DFT results

| compound | case | functional | remark | result |
|---|---|---|---|---|
| Ir–ligand bond breaking in Ir(CH3CH(CH2)CH3)F5* to produce IrF5* + CH3CH(CH2)CH3* on the Al/Ir-terminated IrAl(110) slab | - | harmonic transition-state theory on rev-vdW-DF2 | this method missed its lab check on barriers; the barrier may be far too high, as the path may not begin at the reactant's lowest pose; only an estimate, as no saddle converged | log10 k_b (s⁻¹ per site, unit coverages) at 300 °C 4.5 |
| SiH3OC(CH3)(CHC(CH3)(O))(ads) → SiH2OC(CH3)(CHC(CH3)(O))(ads) + H(ads) on NiSi(111) (Ni/Si-terminated) | - | harmonic transition-state theory on r²SCAN+rVV10//rev-vdW-DF2 | the same calculation in rev-vdW-DF2 missed its lab check on barriers; the barrier may be too low, as DFT didn't follow the whole path | log10 k_b (s⁻¹ per site, unit coverages) at 300 °C 0.8; common logarithm of the reaction probability per molecule striking the surface from the gas at 300 °C 0.0 |
| the reaction AlHCl2* → AlHCl* + Cl* on Co(0001) | - | harmonic transition-state theory on optB88-vdW//rev-vdW-DF2 | the same calculation in rev-vdW-DF2 missed its lab check on barriers; the path may not begin at the reactant's pose | log10 k_b (s⁻¹ per site, unit coverages) at 300 °C 11.9; common logarithm of the reaction probability per molecule striking the surface from the gas at 300 °C 0.0 |
| the reaction NH3* + Cl* → NH2* + HCl* on Co/Si-terminated CoSi(100) | - | harmonic transition-state theory on r²SCAN+rVV10//rev-vdW-DF2 | the same calculation in rev-vdW-DF2 missed its lab check on barriers; the energy of spin polarization is rev-vdW-DF2's; the slab's lower magnetic state isn't used | log10 k_b (s⁻¹ per site, unit coverages) at 300 °C 11.2 |
| cleavage of hydrogen from surface-bound Si3H8, with SiH3SiHSiH3 and H both staying adsorbed, on tetragonal MoSi2(112) terminated by silicon | - | harmonic transition-state theory on RPBE//rev-vdW-DF2 | - | log10 k_b (s⁻¹ per site, unit coverages) at 300 °C -1.5; common logarithm of the reaction probability per molecule striking the surface from the gas at 300 °C -10.4 |
| *Ir(C2H5)(CO)3 + *H → *Ir(CO)3 + *C2H6 on Ir(111) | - | harmonic transition-state theory on optB88-vdW//rev-vdW-DF2 | the same calculation in rev-vdW-DF2 missed its lab check on barriers; the barrier may be far too high, as the path may not begin at the reactant's lowest pose; only an estimate, as no saddle converged | log10 k_b (s⁻¹ per site, unit coverages) at 300 °C 1.4 |
| H transfer from adsorbed NH3 to adsorbed acac, giving Hacac* + NH2*, on Cu(111) | Hacac: acetylacetone (enol), acac: acetylacetonate | harmonic transition-state theory on rev-vdW-DF2 | this method missed its lab check on barriers | log10 k_b (s⁻¹ per site, unit coverages) at 300 °C 10.0 |
| bond scission of adsorbed MoO2I that gives MoO2* and I* on molybdenum (110) | - | harmonic transition-state theory on optB88-vdW//rev-vdW-DF2 | the same calculation in rev-vdW-DF2 missed its lab check on barriers | log10 k_b (s⁻¹ per site, unit coverages) at 300 °C 10.0 |
| reaction SiC* → C* + Si* on Si-terminated MnP-type RhSi(011) (axes b < a < c) | - | harmonic transition-state theory on r²SCAN+rVV10//rev-vdW-DF2 | the same calculation in rev-vdW-DF2 missed its lab check on barriers | log10 k_b (s⁻¹ per site, unit coverages) at 300 °C 9.1 |
| dissociation step Br2* → 2Br* on the Si-terminated t-WSi2(112) surface | - | harmonic transition-state theory on rev-vdW-DF2 | this method missed its lab check on barriers; no saddle, as the path falls straight to the products; a reactant or product has no intact minimum | log10 k_b (s⁻¹ per site, unit coverages) at 300 °C -2.5 |
| SiBrI* → SiBr* + I* on the Si/Ti-terminated C54-TiSi2(131) surface (lattice parameters a < b < c) | - | harmonic transition-state theory on optB88-vdW//rev-vdW-DF2 | the same calculation in rev-vdW-DF2 missed its lab check on barriers; a lower path, on which other bonds change too, may exist; the barrier may be far too high, as the path may not begin at the reactant's lowest pose; the path may not begin at the reactant's pose | log10 k_b (s⁻¹ per site, unit coverages) at 300 °C 5.8 |
| surface reaction Al(CH3)2* + TiI4* ⟶ Al(CH3)2I* + TiI3* on the Al-terminated Al3Ti(110) slab | - | harmonic transition-state theory on RPBE//rev-vdW-DF2 | an adsorbate has partly split; the saddle is only one stage's, and another may be higher; DFT didn't follow the whole path; further bonds break past the saddle | log10 k_b (s⁻¹ per site, unit coverages) at 300 °C 8.5 |
| reaction Al(acac)(CH3)2* → Al(acac)(CH3)* + CH3* on Rh(111) | acac: acetylacetonate | harmonic transition-state theory on rev-vdW-DF2 | this method missed its lab check on barriers | log10 k_b (s⁻¹ per site, unit coverages) at 300 °C 8.6; common logarithm of the reaction probability per molecule striking the surface from the gas at 300 °C 0.0 |
| CH3NH2_ad → CH2NH2_ad + H_ad on the (010) facet of ScSi terminated by both Sc and Si (axis lengths c < a < b) | - | harmonic transition-state theory on r²SCAN+rVV10//rev-vdW-DF2 | the same calculation in rev-vdW-DF2 missed its lab check on barriers | log10 k_b (s⁻¹ per site, unit coverages) at 300 °C 2.1; common logarithm of the reaction probability per molecule striking the surface from the gas at 300 °C -3.3 |
| transfer of one H atom from adsorbed cyclo[CH2CH2CH2CHCH] to the surface, giving cyclo[CH2CH2CHCHCH]*, on the aluminum-terminated (110) facet of Al3Ta | - | harmonic transition-state theory on rev-vdW-DF2 | this method missed its lab check on barriers; a lower minimum than the products' lies just after the saddle | log10 k_b (s⁻¹ per site, unit coverages) at 300 °C 5.3 |
| breakdown of CHCC already adsorbed on Al/Sc-terminated Al3Sc(111) into CHC* and adsorbed C | - | harmonic transition-state theory on optB88-vdW//rev-vdW-DF2 | the same calculation in rev-vdW-DF2 missed its lab check on barriers; an adsorbed atom has sunk below the surface; a much lower path may exist | log10 k_b (s⁻¹ per site, unit coverages) at 300 °C 2.6 |
| the reaction Ru(dmbd)(CO)2* → Ru(dmbd)(CO)* + CO* on Ru(10-15) | dmbd: 2,3-dimethylbutadiene | harmonic transition-state theory on rev-vdW-DF2 | this method missed its lab check on barriers; the barrier may be far too high, as the path may not begin at the reactant's lowest pose; the path may not begin at the reactant's pose | log10 k_b (s⁻¹ per site, unit coverages) at 300 °C 7.7 |
| Si3H8(a) → SiH3SiH2(a) + SiH3(a), CoSi2(110), Co/Si termination | - | harmonic transition-state theory on rev-vdW-DF2 | this method missed its lab check on barriers; a bond is so stretched that an adsorbate may be little more than its pieces; a lower path, on which other bonds change too, may exist; it probably has a faster way to split; only an estimate, as no saddle converged; a reactant or product has no intact minimum | log10 k_b (s⁻¹ per site, unit coverages) at 300 °C -7.7 |
| reaction between adsorbed Al(CH3CH(CH2)CH3)2 and adsorbed RuCl4 yielding Al(CH3CH(CH2)CH3)2Cl and RuCl3 adsorbates on aluminum-terminated RuAl(100) | - | harmonic transition-state theory on RPBE//rev-vdW-DF2 | a bond is so stretched that an adsorbate may be little more than its pieces; the barrier may be too low, as DFT didn't follow the whole path | log10 k_b (s⁻¹ per site, unit coverages) at 300 °C 0.1 |
| the reaction CH3C(O)CHC(CH2)O* → CH3C(O)CHCCH2* + O* on Si-terminated PtSi(011) (axes b < a < c) | - | harmonic transition-state theory on r²SCAN+rVV10//rev-vdW-DF2 | the same calculation in rev-vdW-DF2 missed its lab check on barriers; the surface itself rearranges | log10 k_b (s⁻¹ per site, unit coverages) at 300 °C 2.5 |
| the reaction TiF4* + AlI3* → AlFI3* + TiF3* on Al-terminated γ-TiAl(110) | - | harmonic transition-state theory on rev-vdW-DF2 | this method missed its lab check on barriers; a reactant or product has no intact minimum | log10 k_b (s⁻¹ per site, unit coverages) at 300 °C 3.5 |
| reaction Al(N(CH3)2)(acac)* → Al(acac)* + N(CH3)2* on Al-terminated θ-CuAl2(001) | acac: acetylacetonate | harmonic transition-state theory on RPBE//rev-vdW-DF2 | the surface itself rearranges | log10 k_b (s⁻¹ per site, unit coverages) at 300 °C 10.3 |
| reaction CN* → C* + N* on Si-terminated TiSi(210) (axes b < c < a) | - | harmonic transition-state theory on optB88-vdW//rev-vdW-DF2 | the same calculation in rev-vdW-DF2 missed its lab check on barriers; the surface itself rearranges | log10 k_b (s⁻¹ per site, unit coverages) at 300 °C -2.4 |
| the reaction SiH2I2* → SiH2I* + I* on Si-terminated NbSi2(10-12) | - | harmonic transition-state theory on rev-vdW-DF2 | this method missed its lab check on barriers; a bond is so stretched that an adsorbate may be little more than its pieces; it probably has a faster way to split | log10 k_b (s⁻¹ per site, unit coverages) at 300 °C 5.3 |
| the reaction Co(CH3C(CH2)CH3)(tmeda)Cl* → Co(tmeda)Cl* + CH3C(CH2)CH3* on Al/Co-terminated CoAl(110) | tmeda: tetramethylethylenediamine | harmonic transition-state theory on rev-vdW-DF2 | this method missed its lab check on barriers; the barrier may be far too high, as the path may not begin at the reactant's lowest pose; no saddle, as the path falls straight to the products; further bonds break past the saddle | log10 k_b (s⁻¹ per site, unit coverages) at 300 °C 0.1 |
| the reaction SiCl(CH3)3* → Si(CH3)3* + Cl* on W(110) | - | harmonic transition-state theory on RPBE//rev-vdW-DF2 | - | log10 k_b (s⁻¹ per site, unit coverages) at 300 °C -0.6; common logarithm of the reaction probability per molecule striking the surface from the gas at 300 °C -12.1 |
| dissociation step *Ni(CO)3 → *Ni(CO)2 + *CO on the (111) facet of Ni | - | harmonic transition-state theory on optB88-vdW//rev-vdW-DF2 | the same calculation in rev-vdW-DF2 missed its lab check on barriers; no saddle was found on the path; a reactant or product has no intact minimum | log10 k_b (s⁻¹ per site, unit coverages) at 300 °C 12.2 |
| reaction Si3H8* + F* → SiH3SiH2SiH2* + HF* on Si-terminated Mo3Si(110) | - | harmonic transition-state theory on RPBE//rev-vdW-DF2 | an adsorbate has partly split | log10 k_b (s⁻¹ per site, unit coverages) at 300 °C 5.9 |
| release of N,N'-dimethylacetamidinate from adsorbed Al(Me-amd)Cl2 as Me-amd*, leaving AlCl2*, on Al/Rh-terminated RhAl(110) | Me-amd: N,N'-dimethylacetamidinate | harmonic transition-state theory on rev-vdW-DF2 | this method missed its lab check on barriers; a lower minimum than the products' lies just after the saddle | log10 k_b (s⁻¹ per site, unit coverages) at 300 °C 12.1 |
| MoO2(NH)Cl(ad) → MoO2(HCl)N(ad) step on the Mo/N termination of β-Mo2N(001) | - | harmonic transition-state theory on r²SCAN+rVV10//rev-vdW-DF2 | the same calculation in rev-vdW-DF2 missed its lab check on barriers | 300 °C reverse rate constant, log10(k/s⁻¹) 12.0 |
| dissociation of adsorbed Ti(NH3)Cl2 into adsorbed Ti(NH3)Cl and Cl on the N/Ti-terminated TiN(100) surface | - | harmonic transition-state theory on r²SCAN+rVV10//rev-vdW-DF2 | the same calculation in rev-vdW-DF2 missed its lab check on barriers; a lower minimum than the products' lies just after the saddle | log10 k_b (s⁻¹ per site, unit coverages) at 300 °C 12.7 |